When Ga7Ti8IrF48 (space group P-1) is calculated with r2SCAN+U, the volume is 12.5 Å³/atom.

We ran r2SCAN on a Hf2TcGa2(201) slab (space group P4/mbm) and found that its surface energy is 2.08 J/m2.

We ran the study of doping limits (r2SCAN, against HSE06's band edges) on ordered Mg0.2Zn0.8O (space group P3m1) and found that its p-type doping limit above the valence-band top is 0.09 eV.

When Sc_i in SrNb8O14 (space group Pbam) is calculated with the study of a defect (r2SCAN, against HSE06's band edges), the defect's formation energy in mid-gap, under the growth that favours it is 1.03 eV and the interstitial's formation energy in mid-gap, from its element is -2.51 eV.

When half-Heusler TiCoSb is calculated with r2SCAN (remark: −2.01 eV on another face), the adsorption energy of S by r2SCAN is -2.69 eV.

We ran r2SCAN on Zr8N7 (space group C2/m) and found that its shear modulus is 134 GPa and its Young's modulus is 338 GPa.

When KLiSi2O5 (space group P21) is calculated with r2SCAN+rVV10, the formation energy is -2.84 eV/atom.

When GeSeS (space group P21/c) is calculated with r2SCAN+rVV10, the density is 3.90 g/cm³, the energy above competing phases is 17 meV/atom and the cohesive energy is 3.61 eV/atom. Experiment gives GeSeS (α) a density of 4 g/cm³.

We ran PBEsol on TlBi16Mg7O48 (space group Fmmm) and found that its bulk modulus is 133 GPa.

We ran r2SCAN on ordered inverse spinel Mg2SnO4 (space group P4122) and found that its computed band gap is 3.77 eV.

When a Nb6IrGa(100) slab (space group Pm-3) is calculated with RPA, on RPBE's structures, the adsorption energy of CO in the RPA is -2.04 eV.

We ran r2SCAN on Ni5Pt6Sn (space group Immm) and found that its density is 15.85 g/cm³, its energy above competing phases is 27 meV/atom, its cohesive energy is 5.23 eV/atom and its states at Fermi level is 0.92 per eV per atom.

We ran HSE06 on HfMoN2 (space group Pnma) and found that its density is 11.72 g/cm³ and its energy above competing phases is -1 meV/atom.

We ran r2SCAN on Ba2PbOsO6 (space group C2/m) and found that its net magnetic moment is 0.20 μB/atom.

We ran HSE06 on Ho2MgTiO6 (space group P21/c) and found that its volume is 11.1 Å³/atom.

We ran a fit to the RPA's screening (on r2SCAN's bands) on ordered Mg0.5Zn0.5O (space group P3m1) and found that its inverse range of the screening is 1.36 Å⁻¹.